* WNi2Al (P63/mmc): LDA (remark: doubtful: it includes the strain energy of another functional's geometry) E_form -0.21 eV/atom
* GeVZr (I4/mmm, #139): r2SCAN E_form -0.75 eV/atom